Computed values

Calculations on ordered Sc0.5Al0.5N (space group R3m, no. 160) (uniaxially strained by +2% along [0001]) with DFT-PBEsol yield an average transverse strain of -0.478 %.
Calculations on AlBP2 (space group R3m, no. 160) (uniaxially strained by +2% along [0001]) with DFT-r2SCAN yield an average transverse strain of -0.359 %.
Calculations on ordered Mg0.25Hg0.5Zn0.25Se (space group R3m, no. 160) (uniaxially strained by +1.6% along [0001]) with DFT-r2SCAN yield an average transverse strain of -0.488 %.
With DFT-r2SCAN, we obtain for stannite Cu2HgGeS4 (space group I-42m) (-2.25% uniaxial strain along [110]) an average transverse strain of 0.751 %.